Within SevenNet-0 (machine-learned potential), the (110) cubic BiRb3 surface (9.5 Å thick) is found to have a specific surface energy of 0.1 J/m².
Within r2SCAN+rVV10, the (11-20) surface of YCu3P2 in P-3m1 (3.9 Å film) is found to have an E_vac − E_VBM of 4.4 eV.
A neutral vacant Pb site (site 2 of 4) in ordered Pb2SnS1.5Se1.5 in #25 (24-atom cell, μi = μi(pure element)) was studied in GGA-PBEsol, where its energy of formation equals 1.4 eV.
Within HSE06, a (10-10) film of TiTaAl (about 8 Å thick, with In for the outermost Al) is found to have an average DOS within approximately ±0.2 eV of the Fermi level of 0.495 states/eV per atom.
the (100) cadmium diarsenide surface in #33 (10.3 Å thick) was studied in PBEsol+D3(BJ), where its E_vac − E_VBM equals 4.6 eV.
A substitutional Al impurity at the Ti site in Se4Ti3 in #176 (1 out of 12) was studied in GGA-PBEsol, where its average DOS within approximately ±0.4 eV of the Fermi level equals 0.593 states/eV per atom.
Pd14ScZn in #123 was studied in optB88-vdW, where its average DOS within approximately ±0.4 eV of the Fermi level equals 1.114 states/eV per atom.
Within r²SCAN, a neutral N interstitial in CoC6N6H3 in P-31m (32-atom cell) is found to have a max. displacement of host atoms of 0.165 Å.
the (11-20) Pt2SiSr surface in #180 (7.2 Å thick) was studied in PET-OMAD-S (machine-learned potential), where its specific surface energy equals 1.5 J/m².
Within r²SCAN, a neutral O self-interstitial in Mn2O6Ti in #162 (27-atom cell, μi = μi(pure element)) (remark: not the ground state) is found to have an energy of formation of 3.5 eV.
A substitutional Ge impurity at the P site in CaO8P2Sr2 in #166 (1 out of 8) was studied in GGA-PBEsol, where its ΔE_sub equals 5.8 eV.
ordered NaBr0.2I0.8 in #139 was studied in GGA-PBEsol, where its calculated minimum vertical band gap equals 3.567 eV.